DFT results

At the r2SCAN+rVV10//rev-vdW-DF2 level, the reaction IrF* + H* → Ir* + HF* on Ir(211) (remark: the same calculation in rev-vdW-DF2 missed its lab check; the saddle is only one stage's, and another may be higher; DFT didn't follow the whole path) shows an E_act vs. separately adsorbed reactants of 1.42 eV.
According to DD-PBE0 on HSE06 geometries, a Fe atom occupying a Ga lattice site adjacent to a vacancy on the Ga sublattice in α-GaN (charge -3, spin 5/2, about C1 symmetry) has a total spin population on the Fe atoms of 4.00 electrons, a total spin population on the Ga atoms of 0.12 electrons and a total spin population on the N atoms of 0.88 electrons.
At the RPBE//rev-vdW-DF2 level, Mo(CH3NCH2)(N(CH3)2)3 adsorbed on Si-terminated Mo5Si3(110) (remark: the same calculation in rev-vdW-DF2 missed its lab check) shows an E_form using solid Mo and CH4, NH3 and H2 gases as references of 11.72 eV.
According to r2SCAN+rVV10, a free-standing (001) film of 6 cation layers cut from polar orthorhombic (Pca21) Hf0.5Zr0.5O2 (polar axis c, Hf and Zr in alternate planes, with 1 × (Cl⁻ added on the positive face and H⁺ added on the negative face) per 26 Å² cell) (remark: not checked against measurements) has a mean Bader charge of the cations in cation layer 1 from the face the polarization points toward of 2.60 e, a mean Bader charge of the cations in cation layer 2 from the face the polarization points toward of 2.67 e, a mean Bader charge of the cations in cation layer 3 from the face the polarization points toward of 2.67 e, a mean Bader charge of the cations in cation layer 4 from the face the polarization points toward of 2.67 e, a mean Bader charge of the cations in cation layer 5 from the face the polarization points toward of 2.67 e and a mean Bader charge of the cations in cation layer 6 from the face the polarization points toward of 2.62 e.
According to DFT (r2SCAN), P42/nmc-phase HfO2 whose cation sites are 3.12% Be and whose O sites are 1.56% vacant, the vacancies compensating the dopant (clamped to the polar phase's (111) plane at 0% biaxial strain, in its own lowest orientation, one quasi-random Hf31BeO63 cell) (remark: not checked against measurements; the tetragonal cell is distorted, and is tetragonal only on average; the atoms moved further after the cell was relaxed, which leaves some stress) has an average ion-clamped dielectric constant ε_∞ of 4.63.
At the HSE06 on r2SCAN geometries level, an O atom (bonded to 1 In, 1 Ga and 1 Zn; to 2 In, 1 Ga and 1 Zn without the defect; 2.92 Å from the defect) at an O vacancy holding one H (charge +1; as H on metal; the missing O was bonded to 3 In; nearest metals In at 1.9 Å, In at 2.1 Å, In at 2.1 Å, Zn at 3.2 Å and Zn at 3.4 Å) in low-density amorphous InGaZnO4 (4.75 g/cm³) (remark: such values missed their lab check; a learned potential made the glass) shows a ¹⁷O QCC (C_Q) of 4.48 MHz.
At the DD-PBE0 on r2SCAN+rVV10 geometries level, anatase-phase TiO2 with 1 Sr substituted for Ti and 2 H inserted interstitially in a cell of 8 formula units (lowest arrangement found, stress-free, space group P2) (remark: not checked against measurements) shows a calculated band gap of 3.73 eV.
According to r2SCAN+rVV10, a short-circuited metal-insulator-metal stack (metal: Mo(110), insulator: wurtzite GaN(0001)) (8 cation planes thick, bcc Mo strained to fit the film, abrupt single-domain model, planes counted from the interface that the polarization points away from) (remark: not checked against measurements) has a mean QTAIM charge of the cations in cation plane 7 of 1.61 e and a mean QTAIM charge of the cations in cation plane 8 of 1.12 e.
According to scalar-relativistic r2SCAN, the isolated neutral He–Ta diatomic system (lowest electronic state found, spin-unrestricted) has a net unpaired electron count at an internuclear distance of 0.8 Å of 3, a net unpaired electron count at an internuclear distance of 0.9 Å of 3, a net unpaired electron count at an internuclear distance of 1 Å of 3, a net unpaired electron count at an internuclear distance of 1.1 Å of 3, a net unpaired electron count at an internuclear distance of 1.2 Å of 3 and a net unpaired electron count at an internuclear distance of 1.3 Å of 3.
According to r2SCAN+rVV10, a W atom (bonded to 4 N) of gaseous bis(tert-butylimido)bis(dimethylamido)tungsten (W(NtBu)2(NMe2)2) (isolated molecule) has a d_min(W–N) of 1.77 Å and a largest bond length d(W–N) of 1.97 Å.
According to a collision-limit estimate on ωB97M-V//PBE0-D3(BJ), the gas-phase reaction Fe(acnac)3 → Fe(acnac)2 + acnac (acnac: 4-methylamino-3-penten-2-onato) (remark: not checked against measurements; the functionals disagree widely; a ground state's spin is unsure) has a log10 of an upper bound on the high-pressure rate constant in s⁻¹ at 200 °C of 3.4, a log10 of an upper bound on the high-pressure rate constant in s⁻¹ at 300 °C of 6.9 and a log10 of an upper bound on the high-pressure rate constant in s⁻¹ at 400 °C of 9.4.
At the HSE06-D3(BJ)//r2SCAN+rVV10 level, the etch step (*Si)(*SiH)2SiF + HF(g) + H2O(g) → (*SiH)2SiF2 + *SiH + H2O(g) (HF breaking the Si-Si back bond, with H2O as the proton's relay) on (110) surface of silicon with every outermost atom terminated by a single hydrogen atom (1.25 nm² cell) (remark: its k-points omit Γ, so the gap may be too wide; the saddle covers only part of the step) shows a calculated thin-slab band gap including surface states at the transition state of 2.32 eV.
According to ωB97M-V//ωB97X-D3(BJ), the gas-phase dissociative electron attachment e⁻ + Ti(C5Me5)(OMe) → Ti(C5Me5)⁻ + OCH3 (remark: not checked against measurements; a ground state's spin is unsure) has a thermodynamic energy threshold E_thr at 0 K of 4.42 eV.
At the r2SCAN+rVV10 level, a surface O atom (bonded to H and Si, and to B of the adsorbate; donating an H bond to O; level with the adsorbate-free surface's top heavy atom) beside intact adsorbed BCl3 on hydroxylated α-quartz SiO2(0001) (9.7 geminal OH/nm²) (coverage 0.70 per nm²) shows an O–H bond length of 1.01 Å, an O–Si bond length of 1.70 Å, an interatomic distance of the O-B bond (substrate to adsorbate) of 1.55 Å and a H-bond distance between its own H and the accepting O atom of 1.67 Å.
At the ωB97M-V/SMD//B3LYP-D4 level, the aqueous cleavage of the Ga-O bond of [Ga(OH)3-OSi(OH)3]⁻ (a cluster model of a silicate of Ga) by H3PO4 (3 further explicit waters, etchant at 1 mol/L, a path on which the metal first binds the new group) (remark: this method missed its lab check; the metal has fewer neighbors than in many solids, so may react far more easily than its film; the metal may hold too few waters; ωB97M-V's barriers on metals are below measured ones; forms with a further bridge, which can be much lower, were left out) shows a gas-phase electronic energy term in the Gibbs free energy barrier ΔG‡ at 25 °C of 143.1 kJ/mol, an implicit solvation contribution to the free energy barrier at 25 °C of -104.0 kJ/mol, a ZPE contribution to ΔG‡ at 25 °C of -9.1 kJ/mol, a thermal enthalpy term ΔH‡_therm of the Gibbs energy of activation at 25 °C of -0.6 kJ/mol and an entropy term (-TΔS) of the free energy barrier at 25 °C of 1.6 kJ/mol.
At the LAK on r2SCAN geometries level, a Ga atom (bonded to 5 O at 1.84 to 2.14 Å) in amorphous mixed oxide of indium, gallium and zinc in the atomic proportions 4:2:3 (defect-free, quenched sample 1) (remark: such values missed their lab check; a learned potential made the glass; the sign means little, as η is near 1) shows a ⁷¹Ga quadrupolar coupling constant C_Q of -15.5 MHz.
According to PBE0-D3(BJ)//ωB97X-D3(BJ), the gas-phase dissociative ionization e⁻ + CH2NMe2 → NMe2⁺ + CH2 + 2 e⁻ (parent molecule: dimethylaminomethyl radical) (remark: not checked against measurements; a ground state's spin is unsure; the ion is taken intact, though it has a lower isomer) has a thermodynamic energy threshold E_thr at 0 K of 12.75 eV.
At the ωB97M-V//ωB97X-D3(BJ) level, the gas-phase ion-pair formation e⁻ + SnCl2(NEt2) → SnCl(NEt2)⁺ + Cl⁻ + e⁻ (remark: not checked against measurements) shows a thermodynamic energy threshold E_thr at 0 K of 6.30 eV.
According to r2SCAN+rVV10//rev-vdW-DF2, the CH adlayer on the Si-terminated ZrSi2(021) surface (c < a < b) (0.92 nm² cell) (remark: not checked against measurements; the surface itself rearranges) has an E_f per adsorbate at 8.7 nm⁻² (average, referenced to CH4(g) and H2(g)) of 1.52 eV and an E_f per adsorbate at 10.9 nm⁻² (average, referenced to CH4(g) and H2(g)) of 1.66 eV.
According to HISS, Rh in an interstitial position in corundum (Al2O3) (net spin 0 μB at charge -1 and 1 μB at charge -2) (remark: the same atoms are lower as another defect; from an extrapolated curve; such barriers missed their lab check, and real ones can be far lower) has a ΔE_b for electron capture, q = -1 (classical, from potential energy curves along the configuration coordinate) of 0.11 eV and a Marcus barrier for electron capture in charge state -1 of 0.11 eV.
According to HSE06 on r2SCAN geometries, an In atom (bonded to 6 O at 2.12 to 2.24 Å) in amorphous oxide of In and Ga in the atomic ratio 2:1 (defect-free, quenched sample 2) (remark: such values missed their lab check, which had only other elements; a learned potential made the glass; the sign means little, as η is near 1) has a ¹¹⁵In C_Q of 142 MHz.
At the ωB97M-V//PBE0-D3(BJ) level, the gas-phase reaction ZrEt3 → ZrEt2 + Et (remark: not checked against measurements; a ground state's spin is unsure) shows a bond dissociation enthalpy (BDE) at 298 K of 271.7 kJ/mol, a Gibbs energy change on reaction at 298 K and 1 bar of 228 kJ/mol, a Gibbs energy change on reaction at 500 K and 1 bar of 195 kJ/mol and a Gibbs energy change on reaction at 700 K and 1 bar of 162 kJ/mol.
According to r2SCAN + defect scattering theory, a C atom occupying a Si lattice site in cubic CoSi2 (Fm-3m, #225) (remark: not checked against measurements) has a specific residual resistivity (dilute limit) of 21.9 μΩ cm per at.%.
At the r2SCAN+rVV10 level, tetragonal KNbO3 with a 180° domain wall parallel to (100) (at -1% biaxial strain across the polar axis) (remark: not checked against measurements; the path didn't fully converge) shows a domain-wall migration barrier per unit area of 93.1 mJ/m².
At the ωB97X-D3(BJ) level, gaseous Fe(O2CH)⁻ (quintet, anion of: (formato)iron) shows a zero-point energy of 0.611 eV, a min. harmonic vib. freq. of 57 cm⁻¹ and a highest harmonic frequency of 2893 cm⁻¹.
At the harmonic transition-state theory on RPBE//rev-vdW-DF2 level, the reaction Ir(acac)3* + H* → Ir(acac)2* + Hacac* on Al/Ir-terminated IrAl(110) (Hacac: acetylacetone (enol), acac: acetylacetonate) (remark: the path may rise further; only an estimate, as no saddle converged) shows a log10 of the forward rate coefficient in s⁻¹ per surface site at 200 °C, for unit coverages of the reactants of -4.2, a log10 of the forward rate coefficient in s⁻¹ per surface site at 300 °C, for unit coverages of the reactants of -1.4, a log10 of the forward rate coefficient in s⁻¹ per surface site at 400 °C, for unit coverages of the reactants of 0.6 and a common logarithm of the rate constant of the back reaction in s⁻¹ per site, at 300 °C and unit coverages of -1.5.
At the LAK on r2SCAN geometries level, an O atom (neighbours Zn at 1.88 Å (which has 3 O), Zn at 1.95 Å (4 O), Zn at 1.97 Å (4 O); 2.62 Å from the defect) at interstitial H (charge 0; as H on metal; nearest metals Zn at 1.7 Å, Zn at 1.7 Å, Zn at 2.4 Å, Zn at 2.5 Å and Zn at 2.9 Å) in amorphous oxide of In and Zn in the atomic ratio 1:5 (remark: a learned potential made the glass; the structure isn't a minimum in HSE06; this form is never the stable one in HSE06) shows a ¹⁷O Fermi contact term of -19.8 MHz, a smallest-magnitude principal value of the ¹⁷O hyperfine tensor of -4.6 MHz, a principal ¹⁷O HFCC (middle in magnitude) of -4.7 MHz and an oxygen-17 principal hyperfine parameter A of largest magnitude of -50.1 MHz.
At the binary-encounter-Bethe (BEB) theory on Hartree-Fock orbitals with an ωB97M-V threshold level, gaseous Pt(CO)4 (name: tetracarbonylplatinum) (remark: not checked against measurements; Hartree-Fock's electronic state may differ from DFT's) shows an electron-impact ionisation rate coefficient for Maxwellian electrons at kT = 2 eV of 4.7e-16 m³/s, an electron-impact ionisation rate coefficient for Maxwellian electrons at kT = 3 eV of 3.1e-15 m³/s, an electron-impact ionisation rate coefficient for Maxwellian electrons at kT = 5 eV of 1.8e-14 m³/s and an electron-impact ionisation rate coefficient for Maxwellian electrons at kT = 10 eV of 9.4e-14 m³/s.
According to DFT-PBEsol, a single ruthenium atom on the (110) face of copper (remark: the same calculation in r2SCAN+rVV10 missed its lab check on barriers; the adatom is metastable, as it's lower once it enters or rearranges the surface) has an activation energy for adatom hopping along the easiest direction of 0.437 eV, an E_d (hopping, second easiest direction) of 2.206 eV and an adatom–substrate atom exchange barrier of 0.333 eV.
At the r2SCAN ΔSCF level, an In atom (with a share of the trapped electrons; neighbours O at 2.16, 2.23, 2.33 and 2.64 Å; nearest metal In at 3.03 Å; 3.27 Å from the defect) at an O vacancy holding one H (charge -1; as H on metal; the missing O was bonded to 2 In and 1 Ga; nearest metals Ga at 2.0 Å, In at 2.7 Å, In at 3.0 Å, In at 3.1 Å and In at 3.4 Å) in amorphous In-Ga-Zn oxide (In:Ga:Zn = 10:1:1) (remark: not checked against measurements; a learned potential made the glass; it may ionize in a larger cell; metals trap two of the electrons, and in HSE06 such forms are almost never as stable as charge +1; includes a lasting rearrangement of the glass; without the cell's charged background, about 0.2 eV higher per unit of positive charge) shows an In 3d chemical shift in binding energy, referenced to the average of all In sites in the defect-free film of -0.50 eV.
At the optB88-vdW//rev-vdW-DF2 level, the elementary step CH2CHCH* + * → CHCHCH* + H* on RuAl(100) with Al termination (remark: the same calculation in rev-vdW-DF2 missed its lab check) shows an E_a from the adsorbed reactant of 1.34 eV.
At the r2SCAN with semicore states level, the 36 In atoms in amorphous In-Ga oxide (In:Ga = 1:1) (defect-free, quenched sample 4) (remark: such values missed their lab check, which had only other elements; a learned potential made the glass) shows a mean absolute ¹¹⁵In quadrupolar coupling constant C_Q over all sites of 235 MHz, a mean abs(C_Q) of ¹¹⁵In (16 sites, In–O CN = 5) of 248 MHz, a mean abs(C_Q) of ¹¹⁵In (15 sites, In–O CN = 6) of 218 MHz and a mean abs(C_Q) of ¹¹⁵In (3 sites, In–O CN = 7) of 170 MHz.